Calculated properties

Q: What does DFT-PBEsol give for the RhNb(110) surface (#51) (film thickness 3.7 Å)?
A: The surface energy is 2.63 J/m^2.

Task: estimate the TASK result for a neutral Sn-on-Pb antisite (site 1 of 4) in Pb5Sn3S8 (Pmm2) (32-atom cell) (remark: doubtful: the cells may differ in a second way, such as a distortion that only some of them made, so their differences needn't come from the stated change).
Answer: calculated largest E_g near the Fermi energy 0.869 eV and calculated electronic gap between occupied and empty levels 0.869 eV

Task: estimate the DFT-HSE06 result for a neutral C interstitial (C(i)) in Al4PdY5 (#123) (40-atom supercell, referenced to the pure elements) (remark: doubtful: it includes the strain energy of another functional's geometry).
Answer: E_form -0.45 eV

Q: What does DFT-PBEsol give for Sn at the Ga position (Sn(Ga)) in GaRhSr2 (#160) (1 out of 7)?
A: The N(E) within ~0.4 eV of E_F is 0.791 states/eV per atom.